compound  symmetry  system  method  magnetic moment [Bohr magnetons per atom]
WVS₃Se  P3m1, #156  +1.5% biaxial strain in the (0001) plane, other dimensions held  rVV10  0.1